compound; symmetry; case; functional; remark; surface energy [J/m2]
trigonal Hg2SeTe; P3m1; (11-20)-oriented surface, film 4.4 angstroms in thickness; r2SCAN; doubtful: it includes the strain energy of another functional's geometry; 0.09
monoclinic La2SO6; C2/c; (001)-oriented surface, film 4.0 angstroms in thickness; PBEsol; -; 0.75
NiAl; C2/m; (100) surface, 5.3 Å film; r2SCAN; -; 2.12
rhombohedral NiSe; R3m; (11-20)-oriented surface, film 9.8 angstroms in thickness; PBEsol; -; 0.70
rhombohedral Sc3AlN4; R-3m; (11-20)-oriented surface, film 6.2 angstroms in thickness; optB88-vdW; doubtful: it includes the strain energy of another functional's geometry; 2.72
rhombohedral Al2PAs; R-3m; (11-20)-oriented surface, film 12.7 angstroms in thickness; PBE; -; 0.76
monoclinic Sc2TiSiO7; Cm; (010)-oriented surface, film 8.6 angstroms in thickness; SevenNet-l3i5 (machine-learned potential); -; 1.18
orthorhombic CuSe2; Pnnm; (010)-oriented surface, film 15.3 angstroms in thickness; PBE; doubtful: it includes the strain energy of another functional's geometry; 0.19